First-principles data

We ran DFT (r2SCAN) on a Si dangling bond (backed by three Si, a centre of the Pb family) with added F near the interface of SiO2 on biaxially strained Si0.75Ge0.25(110) (in-plane lattice constant of Si) (1.0 Å deep in Si0.75Ge0.25, measured from interface 1) (remark: one site in one model; the site was built around H, so may be tight; a lower structure may be missing; not checked against measurements) and found that its binding energy (positive if bound) relative to interstitial F 9.5 Å into the Si0.75Ge0.25 (Fermi level at the VBM of Si0.75Ge0.25) is 2.84 eV, its binding energy (positive if bound) relative to interstitial F 9.5 Å into the Si0.75Ge0.25 (Fermi level at mid-gap of Si0.75Ge0.25) is 3.11 eV and its binding energy (positive if bound) relative to interstitial F 9.5 Å into the Si0.75Ge0.25 (Fermi level at the CBM of Si0.75Ge0.25) is 2.77 eV.